ωB97M-V/SMD//B3LYP-D4 with no outer waters predicts that [Cr(C6H5O7)(H2O)3] dissolved in water (octahedral, quartet, ligand bound by 1 alcohol O and 2 carboxyl O, protonated at carboxyl O; ligand, in any protonation state: citrate) has a Wiberg bond order from Cr to the ligand's alcohol O of 0.56, a Wiberg bond order between chromium and the coordinated carboxyl oxygen of 0.46, a Cr–O_w Wiberg bond index (min) of 0.26 and a maximum Cr–OH₂ Wiberg bond index of 0.28.